Computed values

crystal, symmetry, theory, shear modulus (Hill average) [GPa], Young's modulus (Hill average) [GPa], elastic constant C11 [GPa], elastic constant C12 [GPa], elastic constant C13 [GPa], elastic constant C33 [GPa]
tetragonal Ni₂CN, #123, PET-OMat-S (machine-learned potential), 61.02, 168.9, 323.3, 217.5, 197.3, 316.3